formula  case  functional  remark  shortest Co-Al contact [Å]  shortest Co-Cu contact [Å]  Bader charge on the cobalt solute [e]  additional expansion perpendicular to the boundary plane vs. the clean boundary [Å]
Co substituting for Al at the (211) twin boundary in θ-CuAl2  2.71 solute atoms per nm²  r2SCAN  may include another fault beside the boundary  2.42  2.66  -1.60  -0.10